First-principles data

zinc-blende GeSi, nickel-on-silicon substitution | HSE06 (remark: unreliable, as a larger cell changes the relaxation energy greatly; this method missed its lab check on levels) | mean phonon energy of the q → q − 1 electron-capture transition with q = 0 28 meV